First-principles data

With LDA, we obtain for SrPd2Al [P63/mmc] a density of states within about 0.2 eV of the Fermi level of 0.435 states/eV per atom.
With TM, we obtain for La2PtGa [P4/mmm] a mean Fermi velocity of 3.935 10⁵ m/s.
Calculations on CaAu₂GeS₄ [I222, no. 23] with LDA (remark: doubtful: it relaxed to a cell whose proportions differ from the given one's by over 8%) yield a formation energy of -0.75 eV per atom.
With HSE06, we obtain for ZrV₄W [F4̄3m, no. 216] (pressure: 6 GPa) a density of states within about 0.2 eV of the Fermi level of 1.040 states/eV per atom.
Calculations on CaMnSi₂O₆ [R3̄, no. 148] with r2SCAN+rVV10 yield a formation energy of -2.66 eV per atom. In experiments on CaMnSi2O6 (clinopyroxene, C2/c), the formation enthalpy is -2947.2 kJ/mol (298 K).
Calculations on Mn3ZnC [Pm-3m] with HISS yield a magnetic moment of 2.26 μB per atom. Experimentally, it has a saturation moment per atom of 0.948 μB (perovskite, printed per Mn atom).
With r2SCAN+rVV10, we obtain for PdSe₂ (palladium diselenide) [P2₁/c, no. 14] (+2% equibiaxial strain in (001)) a theoretical smallest direct gap of 0.640 eV.
With PBEsol, we obtain for PbMn₂O₆ [P3̄1m, no. 162] (remark: not the ground state) a volume of 10.8 Å³ per atom.
Calculations on Co₄PtNi [P6/mmm, no. 191] (pressure: 9 GPa) with PET-OMat-S (machine-learned potential) (remark: without LO-TO splitting) yield a highest zone-center phonon of 305 cm⁻¹.
With r2SCAN+D3(BJ), we obtain for AgAuBr₂Cl₂ [P1̄, no. 2] (-3% equibiaxial strain in (001)) (remark: without LO-TO splitting) a highest zone-center phonon of 340 cm⁻¹.
With OFR2, we obtain for MoN₂ (molybdenum dinitride) [P6̄m2, no. 187] (under biaxial strain of -3% in the (0001) plane, other dimensions fixed) a theoretical smallest direct gap of 1.269 eV.
Calculations on Ag₃NbSeTe₃ [R3m, no. 160] (with the lattice vectors of K₃NbSeTe₃) with r²SCAN yield a mean distance to the nearest neighbour of 2.619 Å and a mean distance from the Ag site to its 5 nearest neighbours of 3.084 Å.
With rev-vdW-DF2, we obtain for B2 VRu (-1.5% equibiaxial strain in (110)) a theoretical band gap of 0.00 eV. Experimentally, unstrained VRu (CsCl type, Pm-3m) has a band gap of 0 eV (a metal, no gap).
Calculations on Sc₂YAlN₄ [P4mm, no. 99] with r²SCAN yield a volume of 11.8 Å³ per atom.
With r2SCAN+rVV10, we obtain for Sr₂Nb₂O₇ (strontium pyroniobate) [Cmc2₁, no. 36] a formation energy of -3.25 eV per atom.
With HSE06, we obtain for InBiS4 [P2/c] an electron effective mass of 0.26 electron masses.